RPBE gives the zinc oxide ZnO (space group P6_3mc, No. 186) (B4 structure, shear plane (0001), shear direction [1-100], other stresses relaxed to a constant 2 GPa hydrostatic tension, stress and strain as increments from the hydrostatic state) (remark: not checked against measurements) a theoretical strength in shear τ_th (first local maximum of the Cauchy stress) of 8.62 GPa and a shear strain (engineering) at peak stress of 35 %.
DD-PBE0 on r2SCAN geometries gives interstitial Ge in amorphous Zr2Al2O7 (net charge 0, mean of per-cell minimum-energy sites) (remark: not checked against measurements; a learned potential made the glass) a solution energy with a gas-phase Ge atom as reference of -0.45 eV.
PBEsol on HSE06 geometries predicts that a substitutional Ni impurity at the Si site in sinoite (Si2N2O) (charge +1, spin 5/2, about C1 symmetry, nucleus: Si with 1 O at 1.61 Å and 3 N at 1.70 to 1.75 Å, 3.06 Å from the atom with the most spin) has a N↑ − N↓ in the atom's Voronoi cell of 0.012 electrons.
r2SCAN+rVV10//rev-vdW-DF2 predicts that CH2C(CH2)N adsorbed on η2-CuAl(001) terminated by Al and Cu (axes b < c < a) (remark: the same calculation in rev-vdW-DF2 missed its lab check) has a ΔE_f (vs. CH4(g), NH3(g), H2(g)) of 2.57 eV.